## Cd2ZnSe3 [Imm2]
r2SCAN+rVV10 results
dNN(Zn–Se): 2.44 Å
dNN(Cd–Se): 2.63 Å